Computed values

With HSE06 hybrid DFT, we obtain for monoclinic ordered Mg₀.₂₅Hg₀.₅Zn₀.₂₅Te₀.₂₅S₀.₇₅ [No. 8] a highest zone-center phonon frequency of the computed cell of 330.7 1/cm and an enthalpy of mixing ΔH_mix from the I4̄2m end members MgHg₂ZnS₄ and MgHg₂ZnTe₄ of 25.29 meV per atom.
Calculations on cubic Ag₂LiRhH₆ [No. 225] with DFT-LDA yield a highest zone-center phonon frequency of the computed cell of 2120 1/cm, a ν (Hill average) of 0.435, a longitudinal sound velocity vl (polycrystalline) of 3.949 km/s, a transverse sound velocity vt of the polycrystalline aggregate of 1.342 km/s and a θD from elastic constants of 226.4 K.
Calculations on monoclinic ordered CsHgBrI₁.₅Cl₀.₅ [No. 6] with DFT (PBEsol) yield a highest zone-center phonon frequency of the computed cell of 237.6 1/cm.
With HSE06 hybrid DFT, we obtain for Li2SOH2 [Pmn21] (remark: doubtful: two programs disagree under PBEsol) a highest zone-center phonon frequency of the computed cell of 3785 1/cm.
Calculations on tetragonal ordered NaBa₀.₅Sr₀.₅As [No. 115] with DFT (PBEsol) yield a highest zone-center phonon frequency of the computed cell of 176.7 1/cm and an enthalpy of mixing ΔH_mix from the F4̄3m end members NaSrAs and NaBaAs of 5.201 meV per atom.
With MACE-MPA-0 (machine-learned potential), we obtain for Pd2Si [I4/mmm] (remark: doubtful) a highest zone-center phonon frequency of the computed cell of 347.3 1/cm.
With r2SCAN+D3(BJ)-ATM, we obtain for monoclinic MgZnSb₂O₇ [No. 5] a highest zone-center phonon frequency of the computed cell of 945.6 1/cm and an enthalpy of mixing ΔH_mix from the C2/m end members Mg₂Sb₂O₇ and Zn₂Sb₂O₇ of 1.892 meV per atom.
Calculations on orthorhombic Cr₃Co₆In₂Ga [No. 71] with SevenNet-0 (machine-learned potential) yield a highest zone-center phonon frequency of the computed cell of 207.5 1/cm and an enthalpy of mixing ΔH_mix from the Fm3̄m end members CrCo₂In and CrCo₂Ga of -10.02 meV per atom.
Calculations on hexagonal NbAg₂ [No. 191] with MACE-MPA-0 (machine-learned potential) yield a highest zone-center phonon frequency of the computed cell of 185.7 1/cm.
With r2SCAN meta-GGA, we obtain for Ba2SrSnO [P4/mmm] a highest zone-center phonon frequency of the computed cell of 209.1 1/cm.
Calculations on orthorhombic ordered Zn₀.₇₅Hg₀.₂₅S₀.₇₅Se₀.₂₅ [No. 38] with HSE06 hybrid DFT yield a highest zone-center phonon frequency of the computed cell of 320.3 1/cm.
Calculations on cinnabar-type HgSe [P3121] with HSE06 hybrid DFT yield a highest zone-center phonon frequency of the computed cell of 238.3 1/cm.
Calculations on monoclinic Y₂SiS [No. 12] with MACE-MPA-0 (machine-learned potential) yield a highest zone-center phonon frequency of the computed cell of 296.2 1/cm.
Calculations on monoclinic CuAlSeS [No. 9] with HSE06 hybrid DFT yield a highest zone-center phonon frequency of the computed cell of 432.2 1/cm and an enthalpy of mixing ΔH_mix from the I4̄2d end members CuAlSe₂ and CuAlS₂ of 5.730 meV per atom.
With HSE06 hybrid DFT, we obtain for InSnBr3 [C2/m] a highest zone-center phonon frequency of the computed cell of 174.1 1/cm.
With r2SCAN meta-GGA, we obtain for tetragonal RbLi₂H₃ [No. 139] a highest zone-center phonon frequency of the computed cell of 1020 1/cm.
With optB88-vdW, we obtain for Ca2TeBr2 [C2/m] a highest zone-center phonon frequency of the computed cell of 236.4 1/cm.
Calculations on Bi4SeS3Te2 [Pm] with HSE06+D3(BJ) yield a highest zone-center phonon frequency of the computed cell of 248.4 1/cm and an enthalpy of mixing ΔH_mix from the R3̄m end members Bi₂Se₂Te and Bi₂S₂Te of 0.771 meV per atom.
Calculations on eta-trimanganese dinitride ((001) plane strained biaxially by +3%) with PET-OMat-S (machine-learned potential) yield a highest zone-center phonon frequency of the computed cell of 553.4 1/cm, an E_strain of 15.42 meV per atom and a mean in-plane stress σ∥ (positive = tensile) of 7.447 GPa.
Calculations on triclinic In₅GaP₄As₂ [No. 1] with DFT (PBEsol) yield a highest zone-center phonon frequency of the computed cell of 329.7 1/cm, an enthalpy of mixing ΔH_mix from the C222 end members Ga₃P₂As and In₃P₂As of 8.722 meV per atom and a hole effective mass (harmonic mean over directions) of 0.075 m₀.
With HSE06 hybrid DFT, we obtain for Rb2VF4 [I4/mmm] (+1% biaxial strain in the (001) plane, other dimensions held) a highest zone-center phonon frequency of the computed cell of 469.8 1/cm, a highest spin moment of any atom of 2.443 μB, an E_strain of 1.269 meV per atom and a mean in-plane stress σ∥ (positive = tensile) of 1.133 GPa.
Calculations on orthorhombic LuScS₂Cl₂ [No. 25] with r2SCAN+D3(BJ) yield a highest zone-center phonon frequency of the computed cell of 359.8 1/cm.
With r2SCAN meta-GGA, we obtain for triclinic GePb₃SiC₄Sn [No. 1] a highest zone-center phonon frequency of the computed cell of 698.1 1/cm and an enthalpy of mixing ΔH_mix from the I4̄ end members GeSi₄C₄Sn and GePb₄C₄Sn of 16.66 meV per atom.
With r2SCAN+D3(BJ), we obtain for triclinic AlSH [No. 1] a highest zone-center phonon frequency of the computed cell of 4368 1/cm.
Calculations on rock-salt ZnO [Fm-3m] with DFT-LDA yield a highest zone-center phonon frequency of the computed cell of 505.8 1/cm.
With r2SCAN meta-GGA, we obtain for tetragonal RbLiMgSe₂ [No. 119] a highest zone-center phonon frequency of the computed cell of 422.7 1/cm.
With HSE06 hybrid DFT, we obtain for orthorhombic cadmium gallium oxide (CdGa₂O₄) [No. 74] a highest zone-center phonon frequency of the computed cell of 697.0 1/cm.
Calculations on Sr2CaIn2As4 [C2/m] with CAM-B3LYP yield a highest zone-center phonon frequency of the computed cell of 233.3 1/cm.
Calculations on zinc-blende strontium monoxide with DFT (PBEsol) yield a highest zone-center phonon frequency of the computed cell of 419.5 1/cm.
With r2SCAN+D3(BJ), we obtain for AuPSeS [P1] a highest zone-center phonon frequency of the computed cell of 660.1 1/cm and an enthalpy of mixing ΔH_mix from the Cm end members AuPS₂ and AuPSe₂ of 3.567 meV per atom.
With r2SCAN+rVV10, we obtain for monoclinic CaMnBr₆ [No. 5] a highest zone-center phonon frequency of the computed cell of 276.5 1/cm and a highest spin moment of any atom of 3.251 μB.
Calculations on cubic Ga₃BN₄ [No. 215] with BEEF-vdW yield a highest zone-center phonon frequency of the computed cell of 709.2 1/cm and an enthalpy of mixing ΔH_mix from the F4̄3m end members GaN and BN of 209.8 meV per atom.